SrZnAsF (space group P4/nmm) was studied in r2SCAN shifted to the HSE06 gap, where its refractive index in the long-wavelength limit equals 2.66, its ion-clamped dielectric constant equals 7.09, its n(589 nm) equals 2.93, its Δn (long-wavelength limit) equals 0.248, its birefringence (λ = 589 nm) equals 0.386 and its lowest photon energy with direct absorption coefficient α_dir ≥ 1 μm⁻¹ equals 2.74 eV.

AcCo2PaO6 (space group R-3) was studied in r2SCAN+U shifted to the HSE06 gap, where its refractive index in the long-wavelength limit equals 1.96, its ion-clamped dielectric constant equals 3.82, its n(589 nm) equals 2.00, its Δn (long-wavelength limit) equals 0.051, its birefringence (λ = 589 nm) equals 0.059 and its Abbe number equals 33.

Within r2SCAN shifted to the HSE06 gap, MgScAlS4 (space group Imma) is found to have a refractive index in the long-wavelength limit of 2.36, an ion-clamped dielectric constant of 5.56, a n(589 nm) of 2.51, a Δn (long-wavelength limit) of 0.030, a birefringence (λ = 589 nm) of 0.024 and a lowest photon energy with direct absorption coefficient α_dir ≥ 1 μm⁻¹ of 2.84 eV.

Within r2SCAN shifted to the HSE06 gap, K2U3N6 (space group C2/m) is found to have a refractive index in the long-wavelength limit of 2.32, an ion-clamped dielectric constant of 5.37, a n(589 nm) of 2.47, a Δn (long-wavelength limit) of 0.531, a birefringence (λ = 589 nm) of 0.656 and a lowest photon energy with direct absorption coefficient α_dir ≥ 1 μm⁻¹ of 2.68 eV.

Within r2SCAN shifted to the HSE06 gap, K3Ca(PO4)2 (space group C2/m) is found to have a refractive index in the long-wavelength limit of 1.91, an ion-clamped dielectric constant of 3.64, a Δn (long-wavelength limit) of 0.794, a birefringence (λ = 589 nm) of 1.045, a lowest photon energy with direct absorption coefficient α_dir ≥ 1 μm⁻¹ of 1.61 eV and a calculated absorption onset relative to the band gap of 0.03 eV.

C4H4BrCsN2O3 (space group P21/c) was studied in r2SCAN+rVV10 shifted to the HSE06 gap, where its refractive index in the long-wavelength limit equals 1.68, its ion-clamped dielectric constant equals 2.84, its n(589 nm) equals 1.71, its Δn (long-wavelength limit) equals 0.202, its birefringence (λ = 589 nm) equals 0.217 and its Abbe number equals 36.

Within r2SCAN shifted to the HSE06 gap + spin-orbit coupling, CsNa2NpO5 (space group Immm) is found to have a refractive index in the long-wavelength limit of 1.90, an ion-clamped dielectric constant of 3.60, a n(589 nm) of 1.96, a Δn (long-wavelength limit) of 0.042, a birefringence (λ = 589 nm) of 0.018 and a lowest photon energy with direct absorption coefficient α_dir ≥ 1 μm⁻¹ of 2.88 eV.

Within r2SCAN shifted to the HSE06 gap, SrYAl3O7 (space group Cmm2) is found to have a refractive index in the long-wavelength limit of 1.71, an ion-clamped dielectric constant of 2.92, a n(589 nm) of 1.73, a Δn (long-wavelength limit) of 0.023, a birefringence (λ = 589 nm) of 0.024 and an Abbe number of 56.